r2SCAN+rVV10 run on SnMg11As8 (space group P-3m1) finished: net magnetic moment μ = 0.00 μ_B/atom
r2SCAN+rVV10 run on Be2ZnS3 (space group Fdd2) finished: net magnetic moment μ = 0.00 μ_B/atom
HSE run on Zn4K10Ge4Se3S14 (space group Imm2) finished: net magnetic moment μ = 0.00 μ_B/atom
r²SCAN run on Ta3Ti4N8 (space group P-1) finished: net magnetic moment μ = 0.00 μ_B/atom
r2SCAN+rVV10 run on BiSn2In (space group Pmmn) finished: net magnetic moment μ = 0.00 μ_B/atom
r²SCAN run on Pb2Ac2O7 (space group Fd-3m) finished: net magnetic moment μ = 0.00 μ_B/atom
r²SCAN run on Mo2TiSi6 (space group Fmmm) finished: net magnetic moment μ = 0.00 μ_B/atom
r²SCAN run on AlBe16Pd4Li3 (space group P-43m) finished: net magnetic moment μ = 0.00 μ_B/atom
HSE run on ZnPb3O4 (space group P213) finished: net magnetic moment μ = 0.00 μ_B/atom
optB86b-vdW run on diindium triselenide (space group P63mc) finished: net magnetic moment μ = 0.00 μ_B/atom
HSE run on Sr2Te7O16 (space group P3) finished: net magnetic moment μ = 0.00 μ_B/atom
GGA-PBEsol run on Zr3Si2 (space group P4/mbm) finished: net magnetic moment μ = 0.00 μ_B/atom